Simulation summary

1. Sn2Cu4Sr (I4/mcm, #140): r²SCAN mean atomic volume 18 Å³ per atom
2. TiMnSr3O7 (Cmcm, #63): r2SCAN+U formation enthalpy -3.0 eV atom⁻¹